DFT results

Crystal, System, Functional, Remark, seg. energy w.r.t. film centre (negative = favourable) [eV per N]
"slab model of the orthorhombic Pca21 ZrO2 (111) surface (free-standing, 6 cation layers)", "polar axis c, with 1 × (OH⁻ added on the positive face and H⁺ added on the negative face), doped with 2 N for O and 1 O vacancy per 46 Å² cell, dopants in the outermost cation layer at the polarization's positive face", PBEsol on r²SCAN+rVV10 geometries, the same calculation in r2SCAN+rVV10 missed its lab check; includes a lasting rearrangement of the host; the doped film is only metastable with the dopants in the middle, -0.834